| Crystal | System | Functional | Remark | Transition-state energy relative to that on the clean surface, both referenced to the gas phase [eV] |
|---|---|---|---|---|
| the reaction RuO2* → RuO* + O* on Ru(0001) precovered with 3.9 C per nm² | 1.02 nm² cell | r2SCAN+rVV10//rev-vdW-DF2 | the same calculation in rev-vdW-DF2 missed its lab check on clean surfaces' barriers; the search may have missed a lower arrangement of the layer; the clean surface was searched harder than the layer | 0.74 |